First-principles data

Crystal, Space group, Theory, Calculated band-gap energy [eV]
Ca8ZnCo3Si8O28, P-4, HSE06, 4.44
C8H10Cu2I3NO2, P-1, HSE06, 1.25